Calculated properties

optB88-vdW//r²SCAN+rVV10 run on bare W(110), reaction Hf(NMe2)4 → C8H23HfN4* + H* (by C-H scission; Hf(NMe2)4 = tetrakis(dimethylamido)hafnium) at a full inhibitor layer of (dimethylamino)trimethylsilane (bound by SiMe3(NMe2) → SiC5H14N* + ½ H2; 2.0 per nm²), less one molecule per cell,, 1.48 nm² cell (remark: not checked against measurements) finished: reaction energy (from the separated reactants to the adsorbed products) = -2.21 eV
r²SCAN run on amorphous In-Zn oxide (In:Zn = 5:1), Zn atom (bonded to 4 O; 2.11 Å from the defect) at interstitial H (charge -1; as a hydroxyl; nearest metals Zn at 2.1 Å, In at 2.5 Å, In at 2.5 Å, In at 2.6 Å and In at 3.2 Å) (remark: such values missed their lab check; a learned potential made the glass; it may ionize in a larger cell; metals trap two of the electrons, and in HSE06 such forms are almost never as stable as charge +1) finished: quadrupole coupling C_Q of ⁶⁷Zn = 34.6 MHz, field-gradient asymmetry η = 0.89
RPBE ΔSCF on r²SCAN+rVV10 geometries run on adsorbate-free Rh(111), C atom (in C4H4S; bonded to H and 2 C, and to Rh of the surface; one of 2 alike) of reacted thiophene (rearranged), surface coverage 1.01 nm⁻² (remark: its lab check passed, but had no case like this; other products may be lower) finished: core-level C 1s binding energy (from the Fermi level, calibrated to one measured line) = 284.13 eV
HSE06 on r²SCAN geometries run on amorphous InGaZnO4 with a low mass density of 5.24 g cm⁻³, O atom (bonded to 2 In and 1 Ga at 1.79 to 2.11 Å), pristine, quenched model 4 (remark: such values missed their lab check; a learned potential made the glass) finished: quadrupole coupling C_Q of ¹⁷O = 5.98 MHz
r²SCAN+rVV10 run on polar orthorhombic (Pca21) HfO2 with Sc on 6.25% of the cation sites and compensating vacancies on 1.56% of the O sites, stress-free, one quasi-random Hf30Sc2O63 cell, single domain, axis 1 the long one and 3 along the polarization as counted from fluorite (remark: not checked against measurements) finished: elastic constant C44 = 92 GPa, elastic constant C55 = 91 GPa, elastic constant C66 = 129 GPa
r²SCAN-D4//ωB97X-D3(BJ) run on the gas-phase dissociative ionization e⁻ + GeMe3(NSi2H6) → GeMe3⁺ + NSi2H6 + 2 e⁻ (remark: not checked against measurements) finished: thermochemical threshold energy at 0 K = 10.24 eV
rev-vdW-DF2//r²SCAN+rVV10 run on Cu2O(100) slab with 5.6 bridge-bonded OH per nm² (native Cu oxide model), reaction Ru(EtCp)2 → C14H17Ru* + H* (by C-H scission, and then H2O leaves to the gas; Ru(EtCp)2 = bis(ethylcyclopentadienyl)ruthenium) at a full inhibitor layer of ethanol (bound by EtOH + OH* → C2H5O* + H2O; 5.6 per nm²), less one molecule per cell,, 1.43 nm² supercell (remark: not checked against measurements) finished: reaction energy (from the separated reactants to the adsorbed products) = 0.77 eV, reaction energy (from the separated reactants to the separated products) = 1.12 eV
r²SCAN-D4//ωB97X-D3(BJ) run on SiCl(NH3)⁺ + Cl + 2e⁻ channel in electron ionization of gaseous SiCl2(NH3) (remark: not checked against measurements) finished: thermochemical threshold energy at 0 K = 10.72 eV
RPBE run on cluster of 4 Ir atoms on Cu(100), most stable configuration found, no reaction with the surface (remark: the same calculation in r2SCAN+rVV10 missed its lab check; a larger cell may hold a lower, longer shape) finished: binding energy per atom against isolated adatoms (positive if bound) = 0.86 eV, energy per atom relative to the bulk metal = 1.37 eV, binding energy per atom against free atoms (positive if bound) = 5.16 eV, energy to split into adsorbed clusters of 2 and 2 atoms = 1.67 eV
HSE run on AlN (aluminum nitride), point defect Co_Al (remark: this method missed its lab check on levels) finished: zero phonon line (electron capture at charge 0) = 3.51 eV, relaxation energy (electron capture at charge 0) = 0.65 eV, mean phonon energy (electron capture at charge 0) = 90 meV, lower bound on the Huang Rhys factor (electron capture at charge 0) = 7.2, classical barrier to nonradiative capture (electron capture at charge 0) = 3.13 eV, emission peak if radiative (electron capture at charge 0) = 2.85 eV
RPBE on r²SCAN geometries run on Nb in Im-3m, dissolved Mo (remark: the same calculation in r2SCAN missed its lab check on differences between solutes) finished: equilibrium activation energy of diffusion by vacancies, from its most stable site = 3.68 eV
HSE06 on r²SCAN geometries run on SiO2 (silica) in P3121, No. 152, cleavage along the (10-11) plane, α-quartz, corrugated cleavage surfaces interlocking by 0.76 Å, both O-terminated (remark: not checked against measurements; the slab may have begun to change phase, so it may depend on the thickness; the indices depend on the axes' setting, which may be turned 180° about c from the usual one) finished: relaxed work of separation (both faces together, in the 1×1 cell) = 2.18 J/m²
LAK on r²SCAN geometries run on amorphous InGaZnO_x (In/Ga/Zn molar ratio 2/3/1), H atom (of a hydroxyl; nearest O at 0.977 and 2.00 Å; its O has In at 2.14 Å (which has 5 O), In at 2.31 Å (6 O), In at 2.38 Å (6 O)) at an O vacancy holding two H (charge +2; as one H on metal and a hydroxyl; the missing O was bonded to 2 In, 1 Ga and 1 Zn; nearest metals Ga at 1.8 Å, In at 2.2 Å, Zn at 2.5 Å, In at 2.5 Å and In at 3.6 Å) (remark: such values missed their lab check, which had only other elements; a learned potential made the glass) finished: quadrupole coupling C_Q of ²H = 0.258 MHz, field-gradient asymmetry η = 0.07
PBE0-D3(BJ)//ωB97X-D3(BJ) (ωB97X-V for some structures) run on gas-phase formation of W(SiCl3)Cl4 and HCl from WCl5 and SiHCl3 by silylation (remark: not checked against measurements; strong spin-orbit coupling is left out) finished: activation enthalpy at 298 K (from separated reactants, doublet path) = 110.4 kJ/mol
a mean-field microkinetic model on RPBE//rev-vdW-DF2 (worse than guessing on published processes) run on deposition of molybdenum on Mo(110) by thermal ALD cycles of MoOCl3/AlH3(N(CH3)3), doses: 10 Pa for 2 s then 100 Pa for 10 s, with 5 s purges (remark: this model missed its lab check; saturation is unsure, as dense layers rebuild the surface; growth; the co-reactant alone keeps depositing its own metal) finished: net Mo growth per cycle (100 °C) = 14 atoms/nm²
RPBE on rescaled rev-vdW-DF2 geometries run on Si-terminated TaSi2(10-12) slab with Sb substituted at one Si site 0.4 Å below the surface (remark: the same calculation in rev-vdW-DF2 missed its lab check on pure metals) finished: substitution energy (Sb taken from gaseous SbH3 minus 3/2 H2, Si returned to solid Si) = -1.63 eV, segregation energy (from the like site 4.2 Å deep, negative if this site is favored) = -2.38 eV
r²SCAN ΔSCF on r²SCAN+rVV10 geometries run on hydroxylated bixbyite In2O3(111) substrate with 3.4 × 10¹⁴ bridging OH groups/cm², surface O atom (bonded to 3 In, and to Hf of the adsorbate; 0.3 Å below the adsorbate-free surface's top heavy atom) beside the adsorbed product of the step O-H* + Hf(NMe2)4 → O-Hf(NMe2)3* + HNMe2, surface coverage 0.56 nm⁻² (remark: its lab check passed, but had no case like this; the product may have lower forms) finished: core-level O 1s binding energy (from the vacuum level of the adsorbate-free surface, calibrated to one measured line) = 534.14 eV, core-level O 1s binding-energy shift (relative to the substrate's own line) = 0.27 eV, initial-state part of the O 1s shift (relative to the substrate's own line) = 0.12 eV, final-state (screening) part of the O 1s shift (relative to the substrate's own line) = 0.15 eV
a mean-field microkinetic model on r²SCAN+rVV10//rev-vdW-DF2 (worse than guessing on published processes) run on thermal ALD of IrAl on Al/Ir-terminated IrAl(110) from Ir(EtCp)(cod), then AlCl3, then H2, doses: 10 Pa for 2 s then 100 Pa for 10 s then 100 Pa for 10 s, with 5 s purges, cod: 1,5-cyclooctadiene (remark: this model missed its lab check; the model has no sink for the precursor's carbon, so any that stays limits growth; no growth of IrAl, with solid C favoured; that may be false, as this functional puts deposition too far uphill; not yet steady) finished: net Al growth per cycle (300 °C) = 0.037 atoms/nm², net Ir growth per cycle (300 °C) = 0.037 atoms/nm², net Al growth per cycle (400 °C) = 0.033 atoms/nm², net Ir growth per cycle (400 °C) = 0.033 atoms/nm²
r²SCAN+rVV10 run on antipolar orthorhombic (Pbca) HfO2 with Gd on 12.5% of the cation sites, Ti on 6.25% of the cation sites and compensating vacancies on 3.12% of the O sites, stress-free, one quasi-random Hf26Gd4Ti2O62 cell finished: volume per cation site = 33.63 Å³
scalar-relativistic r²SCAN run on an isolated pair of neutral He and In atoms, lowest electronic state found finished: highest occupied orbital energy (1.3 Å apart) = -3.41 eV, highest occupied orbital energy (1.4 Å apart) = -3.32 eV, highest occupied orbital energy (1.5 Å apart) = -3.24 eV, highest occupied orbital energy (1.6 Å apart) = -3.18 eV, highest occupied orbital energy (1.8 Å apart) = -3.10 eV, highest occupied orbital energy (2 Å apart) = -3.05 eV
GGA-PBEsol run on polar orthorhombic HfO2 (space group Pca2_1) with 3.12% of the cations replaced by Nb and 1.56% of the anions replaced by N, unstressed, one Hf31NbO63N special quasi-random structure, single-domain, long axis labelled 1, positive 3 along the polarization relative to the fluorite parent phase (remark: not checked against measurements) finished: elastic constant C11 = 389 GPa, elastic constant C22 = 399 GPa, elastic constant C33 = 392 GPa, elastic constant C23 = 132 GPa, elastic constant C13 = 118 GPa, elastic constant C12 = 150 GPa
ωB97M-V//r²SCAN+rVV10 run on CH4 + bare wurtzite ZnO(10-10) system, molecularly adsorbed at 0.75 per nm² finished: adsorption energy (negative if bound) = -0.30 eV
detailed balance with unit sticking on optB88-vdW//rev-vdW-DF2 run on NH3 adsorbed on Ni(111) (remark: the same calculation in rev-vdW-DF2 missed its lab check on binding energies) finished: log10 of the desorption rate constant in s⁻¹ (200 °C) = 5.7, log10 of the desorption rate constant in s⁻¹ (300 °C) = 7.3, log10 of the desorption rate constant in s⁻¹ (400 °C) = 8.4
r²SCAN+rVV10 run on clean TiN(100), reaction Ru(EtCp)2 → C14H17Ru* + H* (by C-H scission, on the surface's metal atoms; Ru(EtCp)2 = bis(ethylcyclopentadienyl)ruthenium) at a full inhibitor layer of trimethoxy(phenyl)silane (bound by SiPh(OMe)3 → SiC8H11O2* + CH3O*; 1.1 per nm²), less one molecule per cell,, 1.78 nm² supercell (remark: not checked against measurements; from a constrained structure, not a true saddle; other bonds change too) finished: transition-state energy (relative to the separated reactants) = -0.15 eV, activation barrier (from the adsorbed state) = 1.11 eV, shift of the transition-state energy by the inhibitor (inhibited less uninhibited surface, each at its best site) = -0.48 eV
ωB97M-V//ωB97X-D3(BJ) run on the gas-phase dissociative electron attachment e⁻ + BMe(OH)2 → BMe(OH) + OH⁻ (remark: not checked against measurements) finished: thermochemical threshold energy at 0 K = 4.65 eV
ωB97X-D3(BJ) run on gaseous S(OH)(OEt), name: ethoxo(hydroxo)sulfur finished: Hirshfeld charge on the S atom = 0.12 e, Hirshfeld charge on the hydroxo ligand = -0.05 e, Hirshfeld charge on the ethoxo ligand = -0.07 e
ωB97M-V//ωB97X-D3(BJ) run on the gas-phase dissociation WO(OMe)2⁻ → W(OMe)2 + O⁻ (remark: not checked against measurements; a ground state's spin is unsure) finished: dissociation energy at 0 K = 6.24 eV
r²SCAN ΔSCF run on Si (silicon), point defect C_Si, charge 0, atom: Si with 1 C at 2.02 Å and 3 Si at 2.40 Å, 2.0 Å from the defect (remark: such values missed their lab check; one k-point can split like atoms by about 0.3 eV; the frozen core may make Si's shifts 10 to 20% too large; r2SCAN's shift here is over 100% off that measured for like bonds) finished: core-level Si 2p binding-energy shift (relative to the perfect crystal) = 0.65 eV, initial-state part of the Si 2p shift (relative to the perfect crystal) = 0.64 eV, final-state (screening) part of the Si 2p shift (relative to the perfect crystal) = 0.01 eV
CCSD(T)//ωB97X-D3(BJ) run on gas-phase dissociative electron attachment e⁻ + GeMeCl2 → GeMeCl⁻ + Cl (remark: not checked against measurements) finished: thermochemical threshold energy at 0 K = 1.55 eV
HISS run on arsenic dangling bond with two Ga back-bond neighbors near the interface between Al2O3 and As-terminated GaAs(001), 0.7 Å into the GaAs from interface 1, the upper As-terminated (001) face of GaAs against Al2O3, total charge +1, reaction: As-H + H in a bond of the channel → bare As + H2 (remark: one path at one site in one model; the bonds that change differ from those named; an end point may not be fully relaxed; more than one step, with one saddle converged; not checked against measurements) finished: reverse barrier = 1.61 eV
LAK on r²SCAN+rVV10 geometries run on 2H-WS2 (P63/mmc) substitutionally doped with tantalum to 7.7×10²⁰ cm⁻³ (4.17% of the tungsten sites), layered crystal in bulk form, neutral dopant superlattice, r2SCAN+rVV10 cell parameters of the undoped host, SOC excluded (remark: not checked against measurements) finished: dopant scattering potential for holes (rms matrix element times cell volume, between states 0.66 Å⁻¹ apart and 0.67 eV from the band edge) = 91 eV Å³
r²SCAN on r²SCAN+rVV10 geometries run on gaseous ethylene glycol, O atom (bonded to H and C; O-C 1.43 Å), isolated molecule finished: Bader charge of O (ground state) = -1.17 e, Bader charge of O (with the core hole, counting its charge) = -0.67 e